Simulation summary

When the (1 0 0) CaMo2O4 surface in No. 119 is calculated with band alignment (HSE06, as a correction to r2SCAN), the HSE06 conduction band offset relative to InP is -0.22 eV, the HSE06 valence band offset (hole barrier) from InP is 0.64 eV and the HSE06 limiting barrier height from InP at the most stable surface is -0.22 eV. We ran band alignment (HSE06, as a correction to r2SCAN) on the (001) surface of scheelite-type BaWO4 in I41/a and found that its HSE06 conduction band offset relative to InP is 2.51 eV, its HSE06 valence band offset (hole barrier) from InP is 2.55 eV and its HSE06 limiting barrier height from InP at the most stable surface is 2.51 eV. We ran band alignment (HSE06, as a correction to r2SCAN) on the (2 0 1) alpha-SrTa2O6 surface and found that its HSE06 conduction band offset relative to InP is 1.84 eV, its HSE06 valence band offset (hole barrier) from InP is 1.63 eV and its HSE06 limiting barrier height from InP at the most stable surface is 1.63 eV. When the (0 0 1) Lu2Te4O11 surface in No. 15 is calculated with band alignment (HSE06, as a correction to r2SCAN), the HSE06 conduction band offset relative to InP is 2.80 eV, the HSE06 valence band offset (hole barrier) from InP is 0.56 eV and the HSE06 limiting barrier height from InP at the most stable surface is 0.56 eV. We ran band alignment (HSE06, as a correction to r2SCAN+rVV10) on the (1 0 0) Cs2AgBiF6 surface in No. 225 (against: InP) (remark: about 1.3 eV less on a face of like energy) and found that its HSE06 conduction band offset relative to InP is 3.36 eV. When the (0 1 0) orthorhombic LaScO3 surface (against: InP) is calculated with band alignment (HSE06, as a correction to r2SCAN+rVV10), the HSE06 conduction band offset relative to InP is 4.78 eV, the HSE06 valence band offset (hole barrier) from InP is -0.34 eV and the barrier height min(Φe, Φh) from InP at the HSE06 level is -0.34 eV. We ran band alignment (HSE06, as a correction to r2SCAN) on the (1 1 1) LaYO3 surface in No. 73 and found that its HSE06 conduction band offset relative to InP is 3.24 eV, its HSE06 valence band offset (hole barrier) from InP is 0.65 eV and its HSE06 limiting barrier height from InP at the most stable surface is 0.65 eV. When the (01-12) Ba2LaSbO6 surface in No. 148 is calculated with band alignment (HSE06, as a correction to r2SCAN), the HSE06 conduction band offset relative to InP is 4.72 eV, the HSE06 valence band offset (hole barrier) from InP is -0.14 eV and the HSE06 limiting barrier height from InP at the most stable surface is -0.14 eV. We ran band alignment (HSE06, as a correction to r2SCAN) on the (1 1 1) La3YO6 surface in No. 206 (against: InP) and found that its HSE06 conduction band offset relative to InP is 2.82 eV, its HSE06 valence band offset (hole barrier) from InP is 0.38 eV and its HSE06 limiting barrier height from InP at the most stable surface is 0.38 eV. We ran band alignment (HSE06, as a correction to r2SCAN) on the (1 1 0) Bi3FeO6 surface in No. 36 (remark: the crystal distorts in a learned potential) and found that its HSE06 conduction band offset relative to InP is 1.43 eV, its HSE06 valence band offset (hole barrier) from InP is 0.29 eV and its HSE06 limiting barrier height from InP at the most stable surface is 0.29 eV. We ran band alignment (HSE06, as a correction to r2SCAN) on the (0001) In6WO12 surface in No. 148 and found that its HSE06 conduction band offset relative to InP is -0.11 eV, its HSE06 valence band offset (hole barrier) from InP is 2.46 eV and its HSE06 limiting barrier height from InP at the most stable surface is -0.11 eV. We ran band alignment (HSE06, as a correction to r2SCAN) on the (1 0 0) orthorhombic Ca3Mn2O7 surface in No. 36 and found that its HSE06 conduction band offset relative to InP is 1.86 eV, its HSE06 valence band offset (hole barrier) from InP is -0.53 eV and its HSE06 limiting barrier height from InP at the most stable surface is -0.53 eV. We ran band alignment (HSE06, as a correction to r2SCAN+rVV10) on the (1 1 1) AcH3 surface in No. 225 (against: InP) and found that its HSE06 conduction band offset relative to InP is 2.14 eV, its HSE06 valence band offset (hole barrier) from InP is -2.31 eV and its barrier height min(Φe, Φh) from InP at the HSE06 level is -2.31 eV. When the (130) surface of Cu3VO6 in Cmc21 is calculated with band alignment (HSE06, as a correction to r2SCAN), the HSE06 conduction band offset relative to InP is -2.00 eV, the HSE06 valence band offset (hole barrier) from InP is 2.85 eV and the HSE06 limiting barrier height from InP at the most stable surface is -2.00 eV. When the (10-11) SrZn2As2 surface in No. 164 (against: InP) is calculated with band alignment (HSE06, as a correction to r2SCAN+rVV10), the HSE06 conduction band offset relative to InP is 1.47 eV, the HSE06 valence band offset (hole barrier) from InP is -1.70 eV and the barrier height min(Φe, Φh) from InP at the HSE06 level is -1.70 eV. When the (11-20) surface of PbMgO3 in R3c is calculated with band alignment (HSE06, as a correction to r2SCAN), the HSE06 conduction band offset relative to InP is -1.81 eV, the HSE06 valence band offset (hole barrier) from InP is 2.52 eV and the HSE06 limiting barrier height from InP at the most stable surface is -1.81 eV. When the (1 0 0) zircon-type ScVO4 surface in No. 141 (atoms: as cut, against: InP) is calculated with band alignment (HSE06, as a correction to r2SCAN+rVV10), the HSE06 conduction band offset relative to InP is -0.30 eV, the HSE06 valence band offset (hole barrier) from InP is 3.04 eV and the barrier height min(Φe, Φh) from InP at the HSE06 level is -0.30 eV. We ran band alignment (HSE06, as a correction to r2SCAN) on the (101) surface of Pr2Te4O11 in C2/c (against: InP) (remark: 4f levels left out) and found that its HSE06 conduction band offset relative to InP is 2.67 eV, its HSE06 valence band offset (hole barrier) from InP is 0.73 eV and its barrier height min(Φe, Φh) from InP at the HSE06 level is 0.73 eV. We ran band alignment (HSE06, as a correction to r2SCAN) on the (21-34) Gd3YO6 surface in No. 148 (remark: about 0.3 eV more on a face of like energy) and found that its HSE06 conduction band offset relative to InP is 3.90 eV. We ran band alignment (HSE06, as a correction to r2SCAN+rVV10) on the (1 0 0) rock salt PbPo surface (against: InP) and found that its HSE06 conduction band offset relative to InP is -0.01 eV, its HSE06 valence band offset (hole barrier) from InP is -0.74 eV and its barrier height min(Φe, Φh) from InP at the HSE06 level is -0.74 eV. When the (0 0 1) Hf3GeO8 surface in No. 121 is calculated with band alignment (HSE06, as a correction to r2SCAN), the HSE06 conduction band offset relative to InP is 1.77 eV, the HSE06 valence band offset (hole barrier) from InP is 3.26 eV and the HSE06 limiting barrier height from InP at the most stable surface is 1.77 eV. We ran band alignment (HSE06, as a correction to r2SCAN) on the (1 0 0) Sc2SiO5 surface in No. 15 (remark: about 0.4 eV less on a face of like energy) and found that its HSE06 conduction band offset relative to InP is 3.05 eV.